Computed values

Task: estimate the PBEsol+SOC result for MgMnW2O8 (P2) (spins parallel).
Answer: maximum local spin moment 4.275 μ_B and largest absolute orbital contribution to an atom's magnetic moment 0.011 μ_B

Q: What does HSE12s give for Mn3As (P6_322) (remark: not the ground state)?
A: The maximum local spin moment is 3.986 μ_B.